Calculated properties

## ZnCdMg2O4 (space group P4/mmm, tetragonal), neutral fluorine in an interstitial position, simulation box of 32 atoms
r2SCAN+rVV10 results
calculated largest energy gap near the Fermi level: 1.541 eV
calculated E_LUMO − E_HOMO: 0.000 eV

## Si4GeC3 (space group P-43m, cubic), phosphorus dopant on a germanium site, sublattice concentration 1/4
GGA-PBE results
remark: doubtful: it includes the strain energy of another functional's geometry
substitution energy: -2.6 eV

## chromia (space group R-3c, rhombohedral), neutral copper in an interstitial position, chromium-rich, 40 atoms/cell
GGA-PBEsol results
energy of formation: 4.5 eV

## Pd3Fe(110) surface (space group Pmmm, orthorhombic), film thickness 4.5 Å
GGA-PBE results
N(E) within ~0.2 eV of EF: 0.875 states/eV per atom

## β-cristobalite silica(110) surface (space group I-42d, tetragonal), film thickness 5.3 Å
GGA-PBEsol results
mean nearest-neighbour distance: 1.629 Å
z_max − z_min of the slab's atomic positions: 2.064 Å
shortest interatomic distance: 1.617 Å

## SnGe2S3Se3 (space group P31m, trigonal)
r2SCAN+rVV10 results
calculated band gap Eg: 0.6 eV

## hexagonal GaTe (space group P63/mmc), sheet, 3 layers
HSE06@PBE results
ionization potential: 5.0 eV
experimental value: GaTe (C2/m): ionisation energy = 4.95 eV

## Hf3WAl2C2 (space group P3m1), Si substituting for C (next to 3 Hf and 3 W), 1 in 8
r2SCAN+rVV10 results
N(E) within ~0.4 eV of EF: 0.307 states/eV per atom

## NiCo2Mo2(110) surface (space group I4/mmm, tetragonal), film thickness 3.7 Å
GGA-PBEsol results
calculated band gap Eg: 0.0 eV

## Pd4Ni2Ge3 (space group Amm2)
GGA-PBEsol results
formation energy from the elements: -0.5 eV per atom

## Hg7Se2Te5 (space group Cm, monoclinic)
r²SCAN results
mean nearest-neighbour (NN) distance of selenium for a coordination number of 4: 2.714 Å

## α-hafnium(11-20) surface, film thickness 4.8 Å
GGA-PBE results
surface energy σ: 1.8 J/m2

## Pt6GeGa2 (space group P-6, hexagonal)
optB88-vdW results
formation energy from the elements: -0.3 eV per atom

## hexagonal indium nitride(10-10) surface, film thickness 6.1 Å
LDA results
ionization potential: 5.5 eV

## HfTi2Si3C6 (space group Cm)
GGA-PBE results
shortest interatomic distance: 1.910 Å

## BiSrS2F, neutral sulfur vacancy (5-fold site) in a sheet, simulation box of 20 atoms
optB86b-vdW results
remark: doubtful
WF: 4.3 eV

## Ta2ScLuO8 (space group P2, monoclinic)
PBE0 results
calculated largest energy gap near the Fermi level: 6.587 eV
calculated E_LUMO − E_HOMO: 6.587 eV

## wurtzite gallium arsenide(10-10) surface (space group P6_3mc, hexagonal), film thickness 17.5 Å
GGA-PBE results
CBM depth below vacuum: 4.3 eV
experimental value: GaAs (cubic, F-43m): electron affinity = 4.07 eV

## TiSSe (space group P63mc), sheet, 1 layer
r²SCAN results
CBM depth below vacuum: 5.7 eV

## barium zirconate(100) surface (space group I4/mcm, tetragonal), film thickness 6.0 Å
MACE-MPA-0+D3(BJ) (machine-learned potential) results
surface energy σ: 1.2 J/m2

## ilmenite-type LiNbO3 (space group R-3), Cd substituting for Li, 1 in 8
GGA-PBE results
a: 5.276 Å
length of lattice vector c: 14.63 Å
⟨dNN⟩ (dopant site, 6-fold coordination): 2.314 Å
relative change in volume per atom: 2.625 %

## AuLaSb2 (space group P4/nmm, tetragonal)
GGA-PBEsol results
remark: doubtful: it includes the strain energy of another functional's geometry
formation energy from the elements: -0.8 eV per atom

## BiSb3STe2Se3 (space group Cm, monoclinic)
PBE+D3(BJ) results
formation energy from the elements: -0.2 eV per atom

## Sc2SeTe2 (space group P-6m2, hexagonal)
PET-OMat-S (machine-learned potential) results
bulk modulus: 50 GPa